{"compound": "Ge-for-Ga substitution at a Ga dangling bond with three N back-bonds near the interface of Si3N4 on polar GaN surfaces", "system": "in the GaN, 0.6 Å away from interface 1 with Si3N4, gallium face (0001)", "method": "r2SCAN", "remark": "one site in one model; not checked against measurements", "passivation reaction energy (negative if exothermic) exchanging atoms with Ge and α-Ga (Fermi level at mid-gap of GaN) [eV]": 0.76}